First-principles data

DFT-r2SCAN run on Ag2Ga4Zn5 (C2/m, no. 12) finished: Zn–Zn nearest-neighbor distance = 2.59 Å, NN Ag–Zn separation = 2.60 Å, NN Zn–Ga separation = 2.66 Å
r2SCAN+rVV10 run on Ga2SrTe4 (I4/m, no. 87) finished: NN Ga–Te separation = 2.64 Å, NN Sr–Te separation = 3.34 Å